Simulation summary

Crystal	System	Functional	Remark	Result
low-density non-crystalline InGaZnO4 (mass density 5.24 g/cm³)	In atom (bonded to 5 O; 2.24 Å from the defect) at an O vacancy (charge +2; the missing O was bonded to 1 In, 1 Ga and 1 Zn; nearest metals In at 2.2 Å, Zn at 2.7 Å, Ga at 2.8 Å, Zn at 3.0 Å and Zn at 3.2 Å)	LAK on r²SCAN geometries	such values missed their lab check, which had only other elements; a learned potential made the glass	quadrupole coupling C_Q of ¹¹⁵In 324 MHz
amorphous In-Ga-Zn-O (In:Ga:Zn = 1:2:1)	In atom (bonded to 5 O and 1 H; to 5 O without the defect; 1.94 Å from the defect) at an O vacancy holding one H (charge +1; as H on metal; the missing O was bonded to 1 In, 2 Ga and 1 Zn; nearest metals Zn at 1.9 Å, In at 2.0 Å, Ga at 2.4 Å, Ga at 2.9 Å and Ga at 3.2 Å)	HSE06 on r²SCAN geometries	such values missed their lab check, which had only other elements; a learned potential made the glass; includes a lasting rearrangement of the glass; the sign means little, as η is near 1	quadrupole coupling C_Q of ¹¹⁵In -100 MHz
glassy In2O3	In atom (bonded to 6 O at 2.11 to 2.25 Å) (the lower in coupling of 2 such), defect-free quenched configuration #4	r2SCAN meta-GGA	such values missed their lab check, which had only other elements; a learned potential made the glass	quadrupole coupling C_Q of ¹¹⁵In 118 MHz; field-gradient asymmetry η 0.59
amorphous In-Ga-Zn-O (In:Ga:Zn = 2:1:1)	In atom (bonded to 5 O; 3.88 Å from the defect) at an O vacancy (charge 0; the missing O was bonded to 3 In and 1 Ga; nearest metals In at 1.5 Å, In at 1.9 Å, Ga at 2.4 Å, In at 2.8 Å and Zn at 3.2 Å)	r2SCAN meta-GGA	such values missed their lab check, which had only other elements; a learned potential made the glass; includes a lasting rearrangement of the glass	quadrupole coupling C_Q of ¹¹⁵In 218 MHz; field-gradient asymmetry η 0.42
amorphous In-Ga-Zn-O (In:Ga:Zn = 1:1:4)	In atom (bonded to 5 O; 3.77 Å from the defect) at an O vacancy (charge +2; the missing O was bonded to 1 In, 1 Ga and 1 Zn; nearest metals Ga at 1.9 Å, In at 2.1 Å, Zn at 2.3 Å, Zn at 3.2 Å and Zn at 3.3 Å)	LAK on r²SCAN geometries	such values missed their lab check, which had only other elements; a learned potential made the glass; includes a lasting rearrangement of the glass	quadrupole coupling C_Q of ¹¹⁵In 195 MHz
amorphous In-Ga-Zn oxide (In:Ga:Zn = 3:1:2)	In atom (bonded to 6 O; 3.67 Å from the defect) at interstitial H (charge -1; as H on metal; nearest metals In at 1.8 Å, Ga at 2.2 Å, Zn at 2.3 Å, In at 3.1 Å and In at 3.3 Å)	LAK on r²SCAN geometries	such values missed their lab check, which had only other elements; a learned potential made the glass; usually not the lowest form at this charge; the sign means little, as η is near 1	quadrupole coupling C_Q of ¹¹⁵In 192 MHz
amorphous In-Ga-Zn-O (In:Ga:Zn = 2:2:1)	In atom (bonded to 6 O; 2.93 Å from the defect) at interstitial H (charge -1; as a hydroxyl; nearest metals In at 2.6 Å, In at 2.8 Å, In at 2.9 Å, Ga at 3.0 Å and In at 3.1 Å)	LAK on r²SCAN geometries	such values missed their lab check, which had only other elements; a learned potential made the glass; the structure isn't a minimum in HSE06; metals trap two of the electrons, and in HSE06 such forms are almost never as stable as charge +1; includes a lasting rearrangement of the glass	quadrupole coupling C_Q of ¹¹⁵In -275 MHz
amorphous In-Zn oxide (In:Zn = 2:1)	In atom (bonded to 5 O and 1 H; to 5 O without the defect; 2.08 Å from the defect) at an O vacancy holding one H (charge +1; as H on metal; the missing O was bonded to 3 In and 1 Zn; nearest metals Zn at 1.8 Å, In at 2.1 Å, In at 2.3 Å, In at 2.6 Å and In at 3.4 Å)	HSE06 on r²SCAN geometries	such values missed their lab check, which had only other elements; a learned potential made the glass	quadrupole coupling C_Q of ¹¹⁵In 207 MHz